Compound & Space group & Functional & Reflectance trough wavelength [nm] & Minimum reflectance of the dip [%] \\
\hline
AgCuSn2Se4 & Fmm2 & r²SCAN+rVV10 & 460 & 28 \\